First-principles data

compound; space group; case; functional; remark; D(E) averaged from about 0.4 eV below to about 0.4 eV above E_F [states/eV per atom]
YTh₃P₇Cl; #1; close pair; r2SCAN; doubtful: the average over energy may be far from the value at the Fermi level itself, and can even change the other way; 0.053
SbAs₄; #12; neutral As antisite on the Sb site, 30-atom cell; PBEsol; -; 0.144
copper(II) telluride; -; As-for-Te substitution in a sheet, 1 in 16; r2SCAN+D4; -; 0.350
In2GaSb3; P3m1; Cd substituting for In (site 2 of 2), 1 in 8; PBEsol; -; 0.186